[transition-state theory with Eckart tunneling on r2SCAN-D4//ωB97X-D3(BJ)] gas-phase ligand-exchange reaction NbHCl4 + SiH4 → NbH2Cl3 + SiH3Cl (remark: not checked against measurements): base-10 logarithm of the limiting high-pressure rate constant k_∞ in cm³ molecule⁻¹ s⁻¹ at 100 °C = -26.0, base-10 logarithm of the limiting high-pressure rate constant k_∞ in cm³ molecule⁻¹ s⁻¹ at 200 °C = -23.3, base-10 logarithm of the limiting high-pressure rate constant k_∞ in cm³ molecule⁻¹ s⁻¹ at 300 °C = -21.6, base-10 logarithm of the limiting high-pressure rate constant k_∞ in cm³ molecule⁻¹ s⁻¹ at 400 °C = -20.3
[RPBE at r2SCAN's lattice] polar orthorhombic HfO2 in Pca21, Ti–Si defect pair (Ti(Hf)–Si(Hf)), C1 geometry, q = -1: mean bond length d_Si–O from the defect Si to its 3 nearest O atoms (96-atom host supercell, 1×1×1 k-mesh) = 1.793 Å
[RPBE on r2SCAN geometries] AlSc in Pm-3m, solute Ir atoms, Δμ_i ≤ 0 and vacancy E_f ≥ 0 as the only bounds on the rich limits, no limits from other compounds (remark: the same calculation in r2SCAN missed its lab check; may not be converged with the cell's size; this route is in doubt): Q (V_Sc mechanism, equilibrium, Sc-rich, from the most stable site) = 3.82 eV, Q (V_Sc mechanism, equilibrium, Al-rich, from the most stable site) = 1.23 eV
[optB88-vdW on rev-vdW-DF2 geometries] adsorbate-free GaN(10-10), ordered monolayer of the carboxylic acid C11H5F17O2 (R-COOH → RCOO* + H*, R = 1H,1H,2H,2H-perfluorodecyl, H* on a surface anion), coverage 2.43 molecules nm⁻², 2 per surface cell (remark: not checked against measurements): average reaction energy per adsorbate (uncoated surface and gas as reference, negative = favourable) = -4.66 eV